HSE06 hybrid DFT gives O17Rb18Ti4 in No. 2 a calculated smallest valence-to-conduction band separation at the same k-point of 2.04 eV.

HSE06 hybrid DFT gives CsO2Y in No. 194 a calculated smallest valence-to-conduction band separation at the same k-point of 4.52 eV.

HSE06 hybrid DFT gives H4MoN4W in No. 187 a calculated smallest valence-to-conduction band separation at the same k-point of 2.09 eV and a calculated band-gap energy (incl. SOC) of 1.83 eV.

r2SCAN meta-GGA gives CsNa2P11 in No. 4 a calculated smallest valence-to-conduction band separation at the same k-point of 2.06 eV.